Calculated properties

PBEsol gives CaCu5-type SrPt$_5$ a product λ⟨ω²⟩ of EPC constant and mean square phonon frequency of 46 meV² and a logarithmically averaged phonon energy ħω_log of 10.5 meV.
PBEsol predicts that CaIrSn$_2$ (#63) has a product λ⟨ω²⟩ of EPC constant and mean square phonon frequency of 68 meV² and a logarithmically averaged phonon energy ħω_log of 12.4 meV.
PBEsol predicts that Ti$_2$AlSb$_3$ (#115) has a product λ⟨ω²⟩ of EPC constant and mean square phonon frequency of 128 meV² and a logarithmically averaged phonon energy ħω_log of 17.2 meV.
PBEsol gives ReZn$_6$ (#225) a product λ⟨ω²⟩ of EPC constant and mean square phonon frequency of 57 meV² and a logarithmically averaged phonon energy ħω_log of 15.4 meV.